(10-10)-oriented CaMgPt2Al2 surface (P-3m1), film 3.8 angstroms in thickness; MS-B86bl; N(E) within ~0.2 eV of EF: 0.462 states/eV per atom
In3GaAl2N6 (C2), Cd atom occupying an Al lattice site (Cd_{Al}), on 1 of 8 sublattice sites; r2SCAN; unit-cell edge length a: 10.48 Å; cell parameter along the b axis: 4.725 Å; c: 6.709 Å; average of the 4 shortest interatomic distances from the doping site: 2.213 Å; change in average atomic volume: 1.879 %
RhNiP (P4/nmm); AM05; N(E) within ~0.4 eV of EF: 0.216 states/eV per atom
SrPd4Ag (F-43m), neutral Ag-site vacancy (V_{Ag}), 24-atom simulation cell; HSEsol; N(E) within ~0.4 eV of EF: 0.488 states/eV per atom
Hf2TaZr3GaBi2 (Amm2); HSE06; calculated electronic band gap: 0.00 eV
BaPb3, slab model of the (0001) surface, thickness ≈ 14 Å, In substituted for the outermost Pb; PBEsol; mean nearest-neighbor separation: 3.358 Å; thickness excluding van der Waals radii: 11.24 Å; nearest-neighbour distance from a substitution site to the rest of the slab: 3.262 Å
Mg12PtIn3 (P4/mmm), Hg atom occupying an In lattice site (Hg_{In}) (site 2 of 2), on 1 of 6 sublattice sites; r2SCAN; N(E) within ~0.4 eV of EF: 0.385 states/eV per atom
In3Ga2Al3As8 (Cm), Ge substituting for Al (site 1 of 3), 1 in 9; SCAN+rVV10 (remark: doubtful: it includes the strain energy of another functional's geometry); energy of substitution: 1.81 eV
(100)-oriented FeCoPt4Ni2 surface (I4/mmm), film 5.7 angstroms in thickness; HSE12s (remark: doubtful: it includes the strain energy of another functional's geometry); surface energy per unit area: 1.69 J/m²
L12 MnPt3, Co atom occupying a Mn lattice site (Co_{Mn}), on 1 of 8 sublattice sites; PBEsol (remark: doubtful); N(E) within ~0.4 eV of EF: 0.900 states/eV per atom
Re3P4 (P-1), neutral Re-site vacancy (V_{Re}) (6-fold site), 35-atom simulation cell; HISS; N(E) within ~0.4 eV of EF: 0.224 states/eV per atom
Ti6C3SO (C2); MACE-MPA-0 (machine-learned potential); heat of formation: -1.28 eV per atom